Calculated properties

crystal; symmetry; system; method; remark; result
gas-phase oxidative addition Rh(MeCp) + CH4 → RhH(MeCp)(CH3); -; -; ωB97X-D3(BJ); -; Hirshfeld charge on the Rh in the product 0.31 e
Ti2AlC (titanium aluminum carbide); P63/mmc, no. 194; MAX phase, tensile loading along [10-10] under uniaxial-stress conditions; r²SCAN; past the first instability in r2SCAN; "true tensile stress (at 15% tensile strain) 28.6 GPa; true tensile stress (at 17.5% tensile strain) 30.0 GPa; true tensile stress (at 20% tensile strain) 30.3 GPa; true tensile stress (at 22.5% tensile strain) 29.8 GPa; true tensile stress (at 25% tensile strain) 28.3 GPa"
Al(C2H5)Cl2 adsorbed on Al/Ru-terminated RuAl(110); -; -; RPBE//rev-vdW-DF2; the same calculation in rev-vdW-DF2 missed its lab check; "adsorption energy (negative if bound) -1.05 eV; formation energy (against Al(s), CH4(g), HCl(g) and H2(g)) -1.55 eV"
added Pt atom in a-SiN:H (H content 20 at.%); -; lowest-energy site per supercell, averaged over supercells; r²SCAN; "not checked against measurements; the glass is a bond-switching model; charge or spin leaves the guest in some cells; the guest binds to a flaw of the glass in some cells; inside a band"; "transition level above valence band (+4/+3) -0.75 eV; transition level above valence band (+3/+2) -0.60 eV"
otherwise H-covered cubic SiC(001)-2×1 (3C polytype); -; reaction SiH4(g) → SiH3* + H* (dissociative adsorption) at the two atoms of one dimer (bare Si and bare Si), 1.52 nm² simulation cell; RPBE//r2SCAN+rVV10; not checked against measurements; "adsorption energy before reaction (negative if bound) 0.07 eV; reaction energy (from the separated reactants to the product) -2.26 eV"
vapor-phase conversion of IrCl(CO)3 to Ir((CH3)3CNH)(CO)3 by protonolysis with (CH3)3CNH2 (byproduct HCl); -; -; ωB97X-D3(BJ); -; "Ir-Cl distance (reacting bond in the first reactant) 2.33 Å; Ir-Cl Mayer bond order (reacting bond in the first reactant) 0.75; Hirshfeld charge on the Ir in the first reactant 0.00 e; H-N distance (reacting bond in the second reactant) 1.02 Å; H-N Mayer bond order (reacting bond in the second reactant) 0.99"
solid In(C8H13O3)3 (C8H13O3 has SMILES CC([O-])=CC(=O)OC(C)(C)C); -; hypothetical P21/c molecular crystal with 4 formula units in the primitive cell, packing taken from the Fe analog; PBE0-D4//rev-vdW-DF2; the same calculation in rev-vdW-DF2 missed its lab check on differences between like compounds; "static sublimation energy (no vibrations) 138.5 kJ/mol; sublimation enthalpy at 298 K (estimated as the static energy minus 2RT) 133.6 kJ/mol; D4 dispersion part of the static sublimation energy 166.6 kJ/mol"
the gas-phase reaction InCl2(NSi2H6) → InCl2 + NSi2H6; -; NSi2H6: disilylamido; a collision-limit estimate on CCSD(T)//PBE0-D3(BJ); not checked against measurements; log10 of an upper bound on the high-pressure rate constant in s⁻¹ (300 °C) -9.6
interstitial O near the a-HfO2/a-In2O3 interface; -; distance to interface 1 = 2.5 Å, in a-HfO2, local coordination 2 Hf + 1 O at q = +2, 3 Hf at q = -2; TASK; "one site in one model; a metastable level in HSE06; its depth differs with its charge; the same calculation in HSE06 missed its lab check"; transition level above valence band of amorphous In2O3 (+2/+1) 0.00 eV
amorphous In-Ga oxide (In:Ga = 1:5); -; "In atom (bonded to 5 O; 3.72 Å from the defect) at an O vacancy holding one H (charge +1; as H on metal; the missing O was bonded to 3 Ga; nearest metals Ga at 2.0 Å, Ga at 2.1 Å, Ga at 2.2 Å, In at 3.5 Å and In at 3.7 Å)"; r²SCAN; "such values missed their lab check, which had only other elements; a learned potential made the glass"; "quadrupole coupling C_Q of ¹¹⁵In -292 MHz; field-gradient asymmetry η 0.81"
second saddle point for aqueous scission of the Sc-O bond in Sc(OH)2(H2O)-OSi(OH)3 by HF (Sc silicate cluster model); -; "3 further explicit waters, etchant at 1 mol/L, a path on which the metal first binds the new group; at this point: Sc-O breaks"; B3LYP-D4/C-PCM; -; "Sc-O distance (bond to the leaving group) 2.910 Å; magnitude of the imaginary frequency 97 cm-1"
amorphous indium-gallium oxide (2:1 In:Ga); -; O atom (neighbours Ga at 1.91 Å (which has 6 O), In at 2.06 Å (5 O), In at 2.12 Å (6 O)), melt-quench model no. 5, without defects; r²SCAN; "not checked against measurements; a learned potential made the glass"; initial-state O 1s binding-energy shift (relative to its element's mean in the defect-free film) -0.53 eV
O interstitial at the Al-terminated θ-CuAl2(001)–N-terminated WC-type TaN(0001) coincidence interphase boundary; -; interfacial solute density of one atom per 1.08 nm², 3:15 surface cells in coincidence at 15°, TaN side strained by 0.1% and -3.7%; r²SCAN; "this method missed its lab check; an idealized interface, with no sites tried inside the TaN; the fracture surfaces are metastable; the host has moments that may be an artifact; the conductor would break within itself first"; "Rice-Wang change in the work of separation per solute atom (negative if embrittling) (solute on the TaN fracture surface) 1.58 eV; change in the work of separation per area (solute on the TaN fracture surface) 0.23 J/m²"
CoCp2 adsorbed on Co/Si-terminated CoSi(100) precovered with 14.1 Si per nm²; -; periodic surface cell of 1.56 square nanometres; r2SCAN+rVV10//rev-vdW-DF2; "the same calculation in rev-vdW-DF2 missed its lab check on clean surfaces; the energy of spin polarization is rev-vdW-DF2's; the slab's lower magnetic state isn't used"; change in adsorption energy from the clean surface (positive if weaker) 0.23 eV
acetic acid adsorbed on GaN(0001), with H on three in four of the top Ga atoms; -; coverage 0.95 per nm², reacted: C2H5O2 (with H from the surface, on Ga); RPBE-D3//r2SCAN+rVV10; "not checked against measurements; the slab has an unscreened polarization field; other products may be lower"; reactive adsorption energy from the gas (negative if exothermic) -1.45 eV
cyclo[C(CH3)(SiI3)CHCHCHCH](ads) → cyclo[C(CH3)(SiI2)CHCHCHCH](ads) + I(ads) on Si-terminated HfSi(210) (axis convention b < c < a); -; -; harmonic transition-state theory on RPBE//rev-vdW-DF2; "the barrier may be too low, as DFT didn't follow the whole path; it probably has a faster way to split"; "log10 of the backward rate constant in s⁻¹ (300 °C, per site at unit coverages) -1.9; log10 of the reaction probability per collision from the gas (300 °C) -5.8"